First-principles data

formula & space group & case & theory & calculated band gap [eV] & experiment \\
\hline
Ga$_3$BP$_4$ & P$\bar{4}$m2 & - & GW (G0W0 from HSE06) & 1.65 & - \\
InBiS & C2/m & - & HSE06+D3(BJ) & 0.80 & - \\
caesium dichloroiodide & R$\bar{3}$m & - & DD-RSH-CAM & 4.83 & - \\
CuScGeS$_4$ & I$\bar{4}$ & - & HSE & 2.43 & - \\
ordered Mg$_{0.5}$Zn$_{0.5}$Te & R3m & +0.75% (0001) biaxial strain & HSE & 2.21 & - \\
chalcopyrite ZGP & - & - & HISS+SOC & 2.17 & band gap 2.2 eV \\
ordered Mg$_{0.5}$Zn$_{0.5}$O & P$\bar{6}$m2 & - & r²SCAN & 1.79 & Mg0.5Zn0.5O (alloy): band gap 4.5 eV (film) \\
AlBP$_2$ & Pmn2$_1$ & +1.5% uniaxial deformation along [100] & LC-ωPBE & 5.99 & - \\
Ba$_2$ErPO$_6$ & Fm$\bar{3}$m & - & BLYP+U & 2.68 & - \\
Li$_2$TaBiO$_6$ & R3 & +0.5% (0001) biaxial strain & HSE & 3.05 & - \\
CaZnO$_2$ & Cmcm & - & HSE & 3.84 & - \\
LiAg$_2$SbS$_4$ & I$\bar{4}$ & - & DD-r²SCANH & 2.31 & - \\
Ga2Te3 & Cc & - & HSE & 1.37 & Ga2Te3 (defect zincblende, F-43m): band gap 1.35 eV \\
IrRuO4 & Cmmm & 1 + 1 superlattice & HSE & 0.00 & - \\
Sc$_2$GaN$_3$ & I4/mmm & +1% (001) biaxial strain & LDA & 0.34 & - \\
SrLaIr & Cmcm & using the SrLaCo cell parameters & HSE & 0.00 & - \\